Calculated properties

Q: What does HSE06 give for a W atom occupying a Nb lattice site (WNb) in rhombohedral LiNbO3 (R3c, no. 161) (remark: a less sure level; a charge may not be stable)?
A: The zero phonon line (hole capture at charge 0) is 4.33 eV, the relaxation energy (hole capture at charge 0) is 1.03 eV, the mean phonon energy (hole capture at charge 0) is 85 meV, the lower bound on the Huang Rhys factor (hole capture at charge 0) is 12.1, the classical barrier to nonradiative capture (hole capture at charge 0) is 2.67 eV and the emission peak if radiative (hole capture at charge 0) is 3.31 eV.